Relaxed structures from a DFT study of F on N's site in GaN (P63mc)

They can include metastable forms, forms that only their symmetry keeps from distorting, and reference structures, such as a clean host or a free molecule. Many lattices were held, and may come from another functional. Learned potentials proposed many of the starting structures, and made any amorphous part.

A supercell with the defect (1 F, 36 Ga and 35 N atoms), relaxed in r2SCAN:
72
Lattice="-7.9599 2.7574 5.1846 7.9599 -2.7574 5.1846 4.7759 8.2721 5.1846" pbc="T T T"
N 0.001 1.82 1.968
Ga -1.61 0.928 2.587
Ga 1.591 0.892 2.627
N 6.38 -1.81 4.523
N 0.017 3.639 4.548
N -3.201 3.719 4.547
N 1.592 0.801 4.584
N 4.781 0.923 4.554
N -1.661 1.012 4.552
N 3.167 3.639 4.557
Ga 4.762 4.559 5.143
Ga 3.143 7.378 5.1
Ga 4.777 -0.912 5.18
Ga 0.017 1.8 5.179
Ga 3.16 1.791 5.199
Ga 6.378 1.828 5.195
Ga -3.232 1.91 5.195
Ga -1.576 4.571 5.188
Ga 1.593 4.572 5.188
N 3.112 7.386 7.029
N 4.768 -0.905 7.131
N -3.196 1.848 7.141
N 0.007 1.839 7.132
N 6.371 1.835 7.144
N -1.585 4.579 7.143
N 1.599 4.596 7.144
N 4.782 4.591 7.121
N 7.958 4.592 7.127
N -0.011 7.35 7.13
N 6.389 7.354 7.088
N 3.187 1.859 7.151
N -4.79 4.584 7.151
Ga 4.742 6.465 7.416
Ga 1.58 6.437 7.748
Ga 1.601 0.934 7.777
Ga 4.771 0.931 7.782
Ga 7.961 0.908 7.783
Ga -1.588 0.953 7.77
Ga -3.188 3.685 7.789
Ga 0.009 3.672 7.782
Ga 3.196 3.694 7.808
Ga 6.375 3.671 7.796
Ga 9.536 3.655 7.766
Ga -4.783 6.416 7.787
Ga -1.587 6.413 7.782
Ga 7.96 6.426 7.776
Ga 0.01 9.187 7.775
F 4.467 7.201 9.185
N 1.613 0.964 9.73
N 6.412 3.621 9.731
N 9.551 3.645 9.7
N 0.023 3.684 9.737
N -1.591 6.419 9.735
N 1.573 6.447 9.711
N 8.001 6.405 9.717
N -3.191 9.195 9.748
N 0.002 9.194 9.724
N 3.263 3.767 9.755
Ga -1.571 10.146 10.314
Ga 0.014 1.845 10.38
Ga 3.203 1.913 10.382
Ga 1.627 4.604 10.368
Ga 7.971 4.568 10.356
Ga 4.936 4.765 10.422
Ga 6.322 7.135 10.423
Ga -0.035 7.36 10.366
Ga 2.981 7.504 10.42
N 1.591 4.584 12.317
N 3.185 7.358 12.32
N 4.773 4.56 12.401
N 6.373 7.361 12.381
Ga 4.786 6.412 12.963

A supercell with the defect (1 F, 36 Ga and 35 N atoms), relaxed in HSE06:
72
Lattice="-7.9599 2.7574 5.1846 7.9599 -2.7574 5.1846 4.7759 8.2721 5.1846" pbc="T T T"
N 0 1.821 1.968
Ga -1.609 0.927 2.585
Ga 1.59 0.892 2.624
N 6.381 -1.811 4.524
N 0.016 3.64 4.549
N -3.2 3.717 4.547
N 1.591 0.808 4.583
N 4.781 0.923 4.554
N -1.661 1.008 4.553
N 3.166 3.641 4.558
Ga 4.761 4.559 5.141
Ga 3.143 7.377 5.1
Ga 4.779 -0.912 5.179
Ga 0.014 1.802 5.179
Ga 3.162 1.794 5.198
Ga 6.377 1.828 5.194
Ga -3.229 1.908 5.194
Ga -1.577 4.571 5.187
Ga 1.592 4.574 5.188
N 3.114 7.385 7.028
N 4.769 -0.906 7.132
N -3.195 1.848 7.141
N 0.007 1.839 7.133
N 6.371 1.835 7.144
N -1.585 4.579 7.144
N 1.598 4.597 7.145
N 4.781 4.593 7.12
N 7.958 4.593 7.127
N -0.01 7.351 7.131
N 6.388 7.354 7.087
N 3.188 1.858 7.151
N -4.789 4.584 7.152
Ga 4.744 6.465 7.414
Ga 1.581 6.438 7.747
Ga 1.601 0.935 7.778
Ga 4.772 0.931 7.78
Ga 7.961 0.908 7.782
Ga -1.588 0.953 7.771
Ga -3.187 3.685 7.788
Ga 0.008 3.673 7.782
Ga 3.196 3.694 7.806
Ga 6.374 3.672 7.794
Ga 9.535 3.655 7.767
Ga -4.784 6.416 7.787
Ga -1.587 6.413 7.782
Ga 7.96 6.427 7.774
Ga 0.011 9.188 7.777
F 4.462 7.191 9.183
N 1.612 0.962 9.731
N 6.414 3.62 9.73
N 9.55 3.647 9.701
N 0.022 3.685 9.738
N -1.592 6.419 9.736
N 1.572 6.449 9.713
N 8.003 6.406 9.718
N -3.191 9.195 9.747
N 0.003 9.194 9.726
N 3.258 3.761 9.755
Ga -1.572 10.145 10.312
Ga 0.014 1.845 10.379
Ga 3.202 1.909 10.381
Ga 1.626 4.605 10.368
Ga 7.969 4.571 10.355
Ga 4.933 4.753 10.426
Ga 6.334 7.147 10.428
Ga -0.036 7.36 10.366
Ga 2.98 7.503 10.421
N 1.591 4.585 12.318
N 3.183 7.359 12.319
N 4.773 4.558 12.405
N 6.376 7.361 12.385
Ga 4.786 6.412 12.958

A supercell with the defect (1 F, 36 Ga and 35 N atoms), relaxed in PBEsol:
72
Lattice="-7.9599 2.7574 5.1846 7.9599 -2.7574 5.1846 4.7759 8.2721 5.1846" pbc="T T T"
N 0 1.819 1.968
Ga -1.608 0.924 2.59
Ga 1.591 0.894 2.625
N 6.378 -1.812 4.526
N 0.015 3.64 4.548
N -3.2 3.716 4.546
N 1.599 0.816 4.582
N 4.781 0.924 4.553
N -1.66 1.004 4.555
N 3.167 3.644 4.555
Ga 4.763 4.56 5.142
Ga 3.143 7.375 5.104
Ga 4.778 -0.912 5.18
Ga 0.015 1.802 5.179
Ga 3.165 1.799 5.198
Ga 6.377 1.829 5.195
Ga -3.23 1.906 5.195
Ga -1.578 4.572 5.187
Ga 1.591 4.574 5.189
N 3.118 7.381 7.036
N 4.769 -0.908 7.131
N -3.196 1.848 7.142
N 0.006 1.839 7.132
N 6.37 1.834 7.144
N 3.188 1.856 7.149
N -4.789 4.585 7.15
N -1.586 4.58 7.142
N 1.597 4.595 7.144
N 4.78 4.585 7.119
N 7.957 4.592 7.127
N -0.01 7.35 7.13
N 6.391 7.354 7.086
Ga 4.749 6.458 7.42
Ga 1.581 6.436 7.749
Ga 1.6 0.936 7.778
Ga 4.772 0.929 7.781
Ga 7.96 0.907 7.783
Ga -1.589 0.952 7.772
Ga -3.188 3.686 7.788
Ga 0.007 3.672 7.783
Ga 3.193 3.691 7.806
Ga 6.374 3.67 7.796
Ga 9.534 3.655 7.769
Ga -4.784 6.417 7.785
Ga -1.588 6.415 7.779
Ga 7.96 6.426 7.773
Ga 0.011 9.186 7.775
F 4.503 7.219 9.191
N 1.61 0.961 9.73
N 6.407 3.625 9.73
N 9.547 3.648 9.703
N 0.02 3.683 9.737
N -1.591 6.42 9.733
N 1.573 6.444 9.712
N 7.997 6.407 9.717
N -3.191 9.195 9.746
N 0.003 9.194 9.723
N 3.253 3.757 9.752
Ga -1.572 10.144 10.313
Ga 0.012 1.843 10.381
Ga 3.201 1.907 10.381
Ga 1.623 4.601 10.369
Ga 7.965 4.571 10.357
Ga 4.917 4.76 10.415
Ga 6.338 7.165 10.423
Ga -0.034 7.359 10.366
Ga 2.988 7.493 10.425
N 1.59 4.584 12.317
N 3.182 7.358 12.326
N 4.772 4.561 12.395
N 6.373 7.36 12.379
Ga 4.784 6.412 12.959

A supercell with the defect (1 F, 36 Ga and 35 N atoms), relaxed in RPBE:
72
Lattice="-7.9599 2.7574 5.1846 7.9599 -2.7574 5.1846 4.7759 8.2721 5.1846" pbc="T T T"
N 0.001 1.817 1.971
Ga -1.609 0.923 2.59
Ga 1.592 0.89 2.63
N 6.38 -1.808 4.525
N 0.016 3.638 4.549
N -3.202 3.721 4.546
N 1.596 0.799 4.588
N 4.781 0.925 4.554
N -1.662 1.008 4.556
N 3.164 3.638 4.556
Ga 4.761 4.554 5.138
Ga 3.14 7.378 5.096
Ga 4.777 -0.911 5.18
Ga 0.018 1.797 5.178
Ga 3.16 1.792 5.199
Ga 6.379 1.828 5.195
Ga -3.232 1.911 5.197
Ga -1.578 4.573 5.187
Ga 1.591 4.572 5.19
N 3.112 7.383 7.028
N 4.77 -0.906 7.131
N -3.196 1.848 7.143
N 0.007 1.839 7.131
N 6.371 1.834 7.144
N -1.586 4.579 7.142
N 1.598 4.595 7.145
N 4.782 4.582 7.118
N 7.958 4.591 7.125
N -0.011 7.35 7.129
N 6.393 7.354 7.084
N 3.188 1.86 7.151
N -4.791 4.584 7.151
Ga 4.748 6.456 7.395
Ga 1.581 6.437 7.749
Ga 1.601 0.937 7.778
Ga 4.772 0.931 7.781
Ga 7.96 0.906 7.784
Ga -1.588 0.954 7.771
Ga -3.188 3.686 7.789
Ga 0.007 3.672 7.783
Ga 3.195 3.694 7.81
Ga 6.375 3.67 7.797
Ga 9.533 3.652 7.768
Ga -4.786 6.416 7.785
Ga -1.589 6.414 7.776
Ga 7.96 6.425 7.775
Ga 0.012 9.187 7.774
F 4.487 7.201 9.183
N 1.615 0.969 9.73
N 6.404 3.627 9.731
N 9.547 3.643 9.701
N 0.024 3.683 9.738
N -1.591 6.418 9.731
N 1.572 6.445 9.711
N 7.999 6.407 9.717
N 0.004 9.194 9.722
N 3.267 3.776 9.756
N -3.19 9.195 9.752
Ga -1.568 10.15 10.31
Ga 0.014 1.845 10.383
Ga 3.205 1.92 10.382
Ga 1.626 4.603 10.368
Ga 7.967 4.569 10.356
Ga 4.928 4.787 10.414
Ga 6.32 7.137 10.426
Ga -0.036 7.36 10.364
Ga 2.979 7.498 10.433
N 1.589 4.583 12.316
N 3.185 7.356 12.33
N 4.769 4.561 12.395
N 6.373 7.363 12.384
Ga 4.787 6.411 12.964
